LDA run on a parallel bilayer of InSe in AbbA BccB stacking, sites lettered from the bottom, anions in capitals, in an applied vertical field D/ε0, positive upward, atoms held fixed (remark: not checked against measurements) finished: calculated E_gap under a -2 V/nm applied field = 1.046 eV, calculated E_gap under a -1 V/nm applied field = 1.060 eV, calculated E_gap under a -0.4 V/nm applied field = 1.066 eV, calculated E_gap under a 0 V/nm applied field = 1.067 eV, calculated E_gap under a 0.4 V/nm applied field = 1.067 eV, calculated E_gap under a 1 V/nm applied field = 1.065 eV
HSE06 on r2SCAN+rVV10 geometries run on 2L WSi2N4 (parallel, AbBcBbA BcCaCcB), sites lettered from the bottom, anions in capitals, in an applied vertical field D/ε0, positive upward, atoms held fixed (remark: not checked against measurements) finished: calculated E_gap under a -2 V/nm applied field = 2.122 eV, calculated E_gap under a 0 V/nm applied field = 2.597 eV, calculated E_gap under a 2 V/nm applied field = 2.378 eV
HSE06 on r2SCAN+rVV10 geometries run on 2L In2S3 (α-In2Se3 type, fourfold sides outward, AbBcA BaCcB), sites lettered from the bottom, anions in capitals, in an applied vertical field D/ε0, positive upward, atoms held fixed (remark: not checked against measurements) finished: calculated E_gap under a -2 V/nm applied field = 1.745 eV, calculated E_gap under a 0 V/nm applied field = 1.932 eV, calculated E_gap under a 2 V/nm applied field = 1.724 eV
rev-vdW-DF2 run on AP-stacked MoS2/WS2 vdW heterobilayer (bottom → top, AbA CbC), sites lettered from the bottom, anions in capitals, strained to a common lattice, in an applied vertical field D/ε0, positive upward, atoms held fixed (remark: not checked against measurements) finished: calculated E_gap under a -2 V/nm applied field = 1.360 eV, calculated E_gap under a -1 V/nm applied field = 1.308 eV, calculated E_gap under a -0.4 V/nm applied field = 1.274 eV, calculated E_gap under a 0 V/nm applied field = 1.249 eV, calculated E_gap under a 0.4 V/nm applied field = 1.224 eV, calculated E_gap under a 1 V/nm applied field = 1.184 eV
rev-vdW-DF2 run on 4-layer WS2 with AbA BcB AbA BcB stacking, sites lettered from the bottom, anions in capitals, in an applied vertical field D/ε0, positive upward, atoms held fixed (remark: not checked against measurements) finished: calculated E_gap under a -2 V/nm applied field = 0.915 eV, calculated E_gap under a -1 V/nm applied field = 1.062 eV, calculated E_gap under a -0.4 V/nm applied field = 1.116 eV, calculated E_gap under a 0 V/nm applied field = 1.129 eV, calculated E_gap under a 0.4 V/nm applied field = 1.121 eV, calculated E_gap under a 1 V/nm applied field = 1.065 eV